DFT results

1. Si-terminated bare CoSi2(111) surface (outermost trilayer Si-Co-Si), surface Co atom (bonded to 7 Si, and to Si of the adsorbate; 0.4 Å below the adsorbate-free surface's top heavy atom) beside reacted SiHCl3 (split into Cl2Si (on Co and Si), H (on Si) and Cl (on Co and Si)), coverage 0.91 × 10¹⁴ cm⁻²: PBEsol ΔSCF on r²SCAN+rVV10 geometries (remark: its lab check passed, but had no case like this; other products may be lower) core-level Co 2p3/2 binding-energy shift (relative to the substrate's own line) 0.33 eV
2. clean Co(0001), surface Co atom (bonded to H and 9 Co, and to Si of the adsorbate; 0.1 Å above the adsorbate-free surface's top heavy atom; one of 4 alike) beside reacted Si2H6 (split into H4Si2 (on Co) and 2 × H (on Co)), coverage 1.19 × 10¹⁴ cm⁻²: PBEsol ΔSCF on r²SCAN+rVV10 geometries (remark: its lab check passed, but had no case like this; other products may be lower; about the mean of a spin-split line) core-level Co 2p3/2 binding-energy shift (relative to the substrate's own line) -0.05 eV